| Compound | Space group | Case | Functional | Remark | Result | lab value |
|---|---|---|---|---|---|---|
| TaNb3C4 | Pmmm | -1.5% uniaxial strain along [001] | r²SCAN | - | lattice constant a 3.184 Å; lattice constant b 4.489 Å; lattice constant c 6.238 Å; density 9.457 g/cm³; mean distance to the nearest neighbour 2.222 Å; shortest distance from Nb to its first shell of neighbours 2.216 Å | - |
| ReTaS$_4$ | P$\bar{3}$m1, #164 | at 6 gigapascals | PBE+D3(BJ) | - | density of states within about 0.4 eV of the Fermi level 0.685 states/eV per atom | - |
| AlInYN$_3$ | P2$_1$, #4 | - | SevenNet-l3i5 (machine-learned potential) | - | volume 14.6 Å³/atom | - |
| TiSiO$_4$ | C2, #5 | (100) plane strained biaxially by +1.5%, remaining dimensions unchanged | PBE | - | mean electron effective mass 2.28 m_e | - |
| Al$_4$PtCo$_2$ | Cm, #8 | - | LDA | - | density of states within about 0.2 eV of the Fermi level 0.647 states/eV per atom; spin polarisation near the Fermi level -21.56 %; largest spin moment on one atom 0.336 μB | - |
| SnInAg$_5$Sb | Pmm2, #25 | - | PET-OMAD-S (machine-learned potential) | - | lowest optical phonon at the zone centre (negative if imaginary) 45.39 cm⁻¹ | - |
| Al$_{13}$Mn$_4$Ge$_4$ | F$\bar{4}$3m, #216 | - | PBE | - | net magnetic moment 0.06 μB/atom | - |
| orthorhombic AuTe₂I | Pmma | - | PBEsol | doubtful | density of states within about 0.2 eV of the Fermi level 0.115 states/eV per atom | - |
| InHF2 | P4/mmm | - | PET-MAD-S 1.6 (machine-learned potential) | - | volume 16.2 Å³/atom | - |
| cubic Laves phase Pt$_2$Ca | - | - | PET-OMat-S (machine-learned potential) | - | formation energy -0.95 eV/atom | - |
| PbSi7 | I-42m | - | LDA | - | bulk modulus 81 GPa | - |
| CdAs$_2$O$_6$ | P$\bar{3}$1m, #162 | biaxial ε$_∥$ = +2%, (0001) plane | PBEsol | - | theoretical band gap 1.73 eV | - |
| VTaO$_5$ | Cmmm, #65 | lattice parameters set to TaNbO$_5$ values | PBE | - | theoretical band gap 0.00 eV | - |
| 2H-WTe$_2$ | - | - | r2SCAN+rVV10 | - | shear modulus (Hill average) 32.30 GPa; Young's modulus (Hill average) 76.34 GPa; elastic constant C11 138.0 GPa; elastic constant C12 27.45 GPa; elastic constant C13 11.04 GPa | WTe2 (Pmn21): Young's modulus = 149.1 GPa (monolayer) |
| MnPt | P4/mmm | +2% biaxial strain in the (001) plane | PBEsol | - | net magnetic moment 0.00 μB/atom | - |
| ZrSi$_4$C$_5$ | R3m, #160 | - | PET-OMAD-S+D3(BJ) (machine-learned potential) | - | lowest optical phonon at the zone centre (negative if imaginary) -74.97 cm⁻¹ | - |